Within r²SCAN, Zr5NO2 (C2/c, No. 15) is found to have a density of states within about 0.4 eV of the Fermi level of 0.450 states/eV per atom. Pd2B (Pnnm, No. 58) was studied in MS0, where its density of states within about 0.4 eV of the Fermi level equals 0.255 states/eV per atom. Ca3Ag6SnSi5 (Fmm2, No. 42) was studied in HSE06, where its density of states within about 0.4 eV of the Fermi level equals 0.254 states/eV per atom and its energy of mixing from CaAg2Si2 and CaAg2Sn2 in the I4/mmm structure equals 15.20 meV/atom. The Sb_W defect in Ta2WMoS8 (P-6m2, No. 187) (1 in every 4 substituted) was studied in rev-vdW-DF2, where its density of states within about 0.4 eV of the Fermi level equals 0.414 states/eV per atom. Within LDA, Au7Al3 (P63mc, No. 186) is found to have a density of states within about 0.4 eV of the Fermi level of 0.280 states/eV per atom. The Al_Ag^× defect in CaYAgAl (F-43m, No. 216) (simulation box of 32 atoms) was studied in HSE06, where its density of states within about 0.4 eV of the Fermi level equals 0.408 states/eV per atom. Within r²SCAN, the v_Fe^× defect (site 2 of 3) in ScFe12 (Immm, No. 71) (simulation box of 26 atoms) is found to have a density of states within about 0.4 eV of the Fermi level of 0.666 states/eV per atom, a spin polarisation near the Fermi level of -52.07 %, a net spin moment of the cell of 58.96 μB and a largest spin moment on one atom of 3.223 μB. Within LDA, ZrTi3Se8 (R-3m, No. 166) is found to have a density of states within about 0.4 eV of the Fermi level of 0.316 states/eV per atom. Sc4PtIn3 (P4/mmm, No. 123) was studied in r2SCAN+SOC, where its density of states within about 0.4 eV of the Fermi level equals 0.754 states/eV per atom. Within r²SCAN, CoAl5 (P-3m1) is found to have a density of states within about 0.4 eV of the Fermi level of 0.435 states/eV per atom, a spin polarisation near the Fermi level of -21.56 % and a largest spin moment on one atom of 0.989 μB. Mg6BiSbN (F-43m, No. 216) was studied in PBEsol, where its density of states within about 0.4 eV of the Fermi level equals 0.380 states/eV per atom and its energy of mixing from Mg6Bi2N and Mg6Sb2N in the Fm-3m structure equals 2.823 meV/atom. The v_Pt^× defect (7-fold site) in Sr2CaPt8Pd (C2/m, No. 12) (simulation box of 36 atoms) was studied in r²SCAN, where its density of states within about 0.4 eV of the Fermi level equals 0.572 states/eV per atom. ZrRu17 (C2/m, No. 12) (near configuration) was studied in PBEsol, where its density of states within about 0.4 eV of the Fermi level equals 0.866 states/eV per atom. Ca2HfZrSb4 (P2/m, No. 10) was studied in HISS, where its density of states within about 0.4 eV of the Fermi level equals 0.134 states/eV per atom. The Sb_Ti^× defect in Zr3TiSb2As2 (P3m1, No. 156) (simulation box of 32 atoms) was studied in r2SCAN+SOC, where its density of states within about 0.4 eV of the Fermi level equals 0.396 states/eV per atom. Within MS-PBEl, the Sn_Al defect in ZrRuAl (P31m, No. 157) (1 in every 9 substituted) is found to have a density of states within about 0.4 eV of the Fermi level of 0.652 states/eV per atom. Within PBEsol, HfVCo4 (F-43m, No. 216) is found to have a density of states within about 0.4 eV of the Fermi level of 1.613 states/eV per atom, a spin polarisation near the Fermi level of -11.79 % and a largest spin moment on one atom of 0.433 μB. KHfBr2Cl (Cmcm, No. 63) was studied in SCAN, where its density of states within about 0.4 eV of the Fermi level equals 0.361 states/eV per atom. Within HSE06, TiNbCu (P4/nmm, No. 129) is found to have a density of states within about 0.4 eV of the Fermi level of 0.706 states/eV per atom. Within r²SCAN, Na substituting for Cd in CdO (Fm-3m) (12.5% Na) is found to have a density of states within about 0.4 eV of the Fermi level of 0.546 states/eV per atom. The v_N^× defect in In5N2P2Sb (I-4m2, No. 119) (simulation box of 30 atoms) was studied in PBEsol, where its density of states within about 0.4 eV of the Fermi level equals 0.227 states/eV per atom. Within HSE06, the Pb_Ti defect in Ti3Pt (Pm-3n, No. 223) (1 in every 24 substituted) is found to have a density of states within about 0.4 eV of the Fermi level of 0.761 states/eV per atom. Ir8Rh2Co (C2/m, No. 12) was studied in r2SCAN-L, where its density of states within about 0.4 eV of the Fermi level equals 1.100 states/eV per atom, its spin polarisation near the Fermi level equals 1.81 % and its largest spin moment on one atom equals 1.443 μB. The v_Y^× defect (20-fold site) in YCuAl2 (C2/m, No. 12) (simulation box of 36 atoms) was studied in HSE06, where its density of states within about 0.4 eV of the Fermi level equals 0.445 states/eV per atom. Within HSE06, YCoGa (P31m) is found to have a density of states within about 0.4 eV of the Fermi level of 0.577 states/eV per atom. Within SCAN+rVV10, the Zr_Ti defect in TiAl7 (P2/m, No. 10) (1 in every 4 substituted) is found to have a density of states within about 0.4 eV of the Fermi level of 0.432 states/eV per atom. Within HSE03, Al substituting for Zn in V7Zn (R-3m) (1 in 4) is found to have a density of states within about 0.4 eV of the Fermi level of 0.865 states/eV per atom. The Sb_Co defect in L21 MnCo2Al (1 in every 16 substituted) was studied in r²SCAN, where its density of states within about 0.4 eV of the Fermi level equals 0.555 states/eV per atom, its spin polarisation near the Fermi level equals 16.31 %, its net spin moment of the cell equals 38.26 μB and its largest spin moment on one atom equals 3.128 μB. Sc6PtCu5 (Cmmm, No. 65) was studied in rMS-RPBEl, where its density of states within about 0.4 eV of the Fermi level equals 0.676 states/eV per atom. Within mBEEF, the Hf_Nb defect in Nb4Mo5 (I4/mmm, No. 139) (1 in every 12 substituted) is found to have a density of states within about 0.4 eV of the Fermi level of 0.622 states/eV per atom. Within HSE12, the Ge_Nb^× defect (site 1 of 2) in Nb4GeSe8 (P-1, No. 2) (simulation box of 26 atoms) is found to have a density of states within about 0.4 eV of the Fermi level of 0.245 states/eV per atom. In substituting for Hg in ThHg3 (P63/mmc) (1 in 18) was studied in HSE06, where its density of states within about 0.4 eV of the Fermi level equals 0.441 states/eV per atom.